With r2SCAN, we obtain for Ag2 Mn2 Ni1 O6 (R3) (at 6 GPa) a net moment of 0.18 μB/atom.

Calculations on Co1 Ni2 Ru1 Si8 (R-3m) (at 12 GPa) with PBEsol+DMFT yield a largest lasting moment of a d shell in the paramagnet of 0.042 μB, a largest instantaneous moment of a d shell of 1.319 μB and a mass enhancement of the quasiparticles of 1.049.

Calculations on Re3 Se2 Te4 (P-6m2) with rev-vdW-DF2 yield a net moment of 0.12 μB/atom.

Calculations on Ba1 F6 Re1 (R-3m) with SevenNet-0 (machine-learned potential) yield an energy of formation of -2.73 eV/atom.